| compound | space group | system | theory | result |
|---|---|---|---|---|
| gamma-CuTi-type AgTi | - | - | HSE06 | density of states within about 0.4 eV of the Fermi energy 0.349 states/eV per atom |
| ordered Sn₀.₂₅Ge₀.₇₅ | R3̄, No. 148 | (112̄0) facet, 10.3 Å thin film | PBEsol | E_surf 0.63 J m⁻² |